* Re in bcc Mo at the Σ = 3 symmetric tilt boundary, GB plane (111), rotation axis [1-10], area per solute atom of 0.69 nm²: DFT-PBEsol (remark: only its sign in r2SCAN was checked against measurements) ΔW_sep per solute atom (Rice-Wang), solute at the most stable site of either fracture surface, negative for embrittlement 0.23 eV
* orthorhombic In4PdCa in No. 63, DFT-r2SCAN optimised structure, a_0 < c_0 < b_0: PBEsol + Boltzmann transport with a constant mean free path (remark: the same calculation in r2SCAN missed its lab check) Hall carrier concentration n_H at 295 K (from the magnitude of the mean R_H) 3.57 ×10²² cm⁻³, Hall mobility at 295 K divided by the mean free path in nm 1.09 cm² V⁻¹ s⁻¹